First-principles data

Mg2ZrCu in P4/mmm, #123 by GGA-PBEsol => electronic DOS in a window of about ±0.2 eV centered on the Fermi energy 0.696 states/eV per atom, ⟨vF⟩ 4.876 10⁵ m/s, ΔE relative to I4/mmm 83.75 meV per atom
MgSc2TiO in P4/mmm by MACE-MPA-0 (machine-learned potential) => G_Hill 46.93 GPa, Hill-averaged Young's modulus 121.5 GPa, single-crystal elastic constant C11 143.2 GPa, single-crystal elastic constant C12 67.87 GPa, single-crystal elastic constant C13 83.15 GPa, single-crystal elastic constant C33 130.7 GPa
titanium tritelluride in P4/mmm, #123, (110) plane strained biaxially by +2% by SCAN+rVV10 => electronic DOS in a window of about ±0.2 eV centered on the Fermi energy 0.485 states/eV per atom, ⟨vF⟩ 7.982 10⁵ m/s, spin polarization around the Fermi energy 45.50 %, maximum site-projected spin moment 1.654 μ_B, E_strained − E_unstrained 11.02 meV per atom, mean in-plane normal stress in the tension-positive convention 2.917 GPa
Cd3BeSSe3 in P3m1, #156 by r²SCAN => volume per atom 25.2 A^3/atom
MgYNi4 in F-43m, #216 by GGA-PBEsol => electronic DOS in a window of about ±0.2 eV centered on the Fermi energy 0.856 states/eV per atom
NiRhPdGa in F-43m, #216, (001) plane strained biaxially by -2% by PBEsol+SOC => magnetic moment per atom 0.20 μB per atom
PdSn3 in Pmmn, #59, (001) plane strained biaxially by +1% by r²SCAN => E_strained − E_unstrained 1.148 meV per atom, mean in-plane normal stress in the tension-positive convention 0.705 GPa
Mn7NiN2 in P4/mmm, #123 by MACE-MPA-0 (machine-learned potential) => formation energy from the elements -0.23 eV/atom
K4CuAgSbBi in Cm by r²SCAN => average electron effective mass 0.34 mₑ
Mg4ZnSe5 in R-3m, #166 by vdW-DF => formation energy from the elements -1.18 eV/atom
C4H6Cl10Si4 in P-1, at 8 GPa by DD-RSH-CAM => theoretical lowest direct bandgap 7.594 eV
Ti7Ni6 in R-3m, #166, (0001) plane strained biaxially by -0.75% by r²SCAN => ε⊥ (normal to the (0001) plane) 0.646 %
BaPbTe2 in P4/mmm, #123 by GGA-PBEsol => single-crystal elastic constant C33 90.50 GPa, single-crystal elastic constant C44 8.28 GPa, Poisson's ratio νH in the Hill approximation 0.288, polycrystalline P-wave velocity 3.054 km s⁻¹, transverse sound velocity vt of the polycrystalline aggregate 1.667 km s⁻¹, Debye temperature from elastic constants 164.8 K
Li2CdGeS4 in I-42m, #121 by GGA-PBEsol => density 3.244 g/cm³, average nearest-neighbour interatomic distance 2.313 Å, a 5.492 Å, average Li-site bond length (4 nearest neighbors) 2.400 Å
NaAu2As in Cmcm, #63 by HSE => theoretical electronic band gap 0.31 eV
VFe4AlSi2 in R3m, #160, R3m atomic arrangement with 25% mixed pairs by vdW-DF2 (remark: doubtful: it includes the strain energy of another functional's geometry) => formation energy from the elements -0.23 eV/atom
Ga5AlN2As4 in Cm, #8, uniaxial strain ∥ [001]: +3%, transverse dimensions constant by PET-OMAD-S (machine-learned potential) => E_strained − E_unstrained 7.555 meV per atom, axial stress under uniaxial loading (tensile positive) 4.375 GPa
Mn2CoAl in F-43m, #216, (110) plane strained biaxially by -0.75% by PBEsol+DMFT => theoretical electronic band gap 0.00 eV
Nb2Mo5 in C2/m, #12, (001) plane strained biaxially by -1.5% by GGA-PBEsol => volume per atom 15.6 A^3/atom
Ge7C in P-43m, #215 by GFN1-xTB (tight binding) => electronic DOS in a window of about ±0.2 eV centered on the Fermi energy 0.093 states/eV per atom, G_Hill 36.11 GPa, Hill-averaged Young's modulus 94.74 GPa, single-crystal elastic constant C11 125.0 GPa, single-crystal elastic constant C12 63.36 GPa, single-crystal elastic constant C44 40.16 GPa
BaLaMn2S5 in P4/mmm, +1.5% biaxial strain in the (001) plane by GGA-PBEsol => volume per atom 21.9 A^3/atom
Ga3Al3P2Sb4 in Cm, #8 by r²SCAN => average electron effective mass 0.10 mₑ
KIn2TiCl6 in R3, #146, -3% axial strain in the [1-100] direction by WC => electronic DOS in a window of about ±0.2 eV centered on the Fermi energy 0.698 states/eV per atom, spin polarization around the Fermi energy 100 %, maximum site-projected spin moment 0.950 μ_B
Sr2RhFeSi2 in P-4m2, #115 by GGA-PBEsol => volume per atom 22.9 A^3/atom
YCo2P2 in I4/mmm by r2SCAN-L (remark: doubtful: it includes the strain energy of another functional's geometry) => formation energy from the elements -0.99 eV/atom
chromium gallium carbide MAX phase, +3% axial strain in the [0001] direction by TM => electronic DOS in a window of about ±0.2 eV centered on the Fermi energy 0.774 states/eV per atom, E_strained − E_unstrained 8.392 meV per atom, axial stress under uniaxial loading (tensile positive) 8.633 GPa
In3GaNAs3 in R3m, #160, external pressure of 8 GPa by r²SCAN => theoretical electronic band gap 0.00 eV
Fe3SiTe2 in P6_3/mmc, #194 by rVV10 => volume per atom 19.1 A^3/atom
HfTi2Pt in Ama2 by HSE => theoretical electronic band gap 0.00 eV
NbSn2S6 in C2/m, #12, +3% axial strain in the [001] direction by LDA (VWN) => electronic DOS in a window of about ±0.2 eV centered on the Fermi energy 0.214 states/eV per atom
iodine trichloride in P-1, #2 by r2SCAN+rVV10 => theoretical lowest direct bandgap 2.122 eV
NaCl-type cadmium telluride, ε_biax = +1.5% in the (110) plane, all other strains zero by r²SCAN => electronic DOS in a window of about ±0.2 eV centered on the Fermi energy 0.429 states/eV per atom, ⟨vF⟩ 4.887 10⁵ m/s, E_strained − E_unstrained 3.903 meV per atom, mean in-plane normal stress in the tension-positive convention 1.696 GPa